Within DFT-PBEsol, the (110) TiVFe₂ surface (P4/mmm, tetragonal) (8.1 Å thin film) (remark: doubtful) is found to have a surface energy of 2.56 J/m². Within PW91, the (112̄0) PbSnSTe surface (R3m, rhombohedral) (8.8 Å thin film) (remark: doubtful: it includes the strain energy of another functional's geometry) is found to have a surface energy of 0.18 J/m². The (11-20) surface of Ga2O3 (R-3) (10.2 Å film) was studied in RPBE (remark: doubtful: it includes the strain energy of another functional's geometry), where its surface energy equals 0.88 J/m². the (101̄0) ZnO surface (8.5 Å thin film) was studied in MACE-MPA-0 (machine-learned potential), where its surface energy equals 0.88 J/m². Within DFT-PBE, the (112̄0) ordered In₀.₅Al₀.₅P₀.₅Sb₀.₅ surface (R3m, rhombohedral) (4.2 Å thin film) (remark: doubtful: it includes the strain energy of another functional's geometry) is found to have a surface energy of 0.28 J/m². the (100) AgCu₂Sn surface (Pmn2₁, orthorhombic) (8.9 Å thin film) was studied in DFT-PBE (remark: doubtful: it includes the strain energy of another functional's geometry), where its surface energy equals 0.80 J/m². the (100) HfSiO₄ surface (Pmn2₁, orthorhombic) (7.5 Å thin film) was studied in DFT-PBEsol (remark: doubtful), where its surface energy equals 1.20 J/m². the (112̄0) ordered LiCd₀.₅Zn₀.₅P surface (R3m, rhombohedral) (8.4 Å thin film) was studied in DFT-r2SCAN (remark: doubtful: it includes the strain energy of another functional's geometry), where its surface energy equals 0.62 J/m².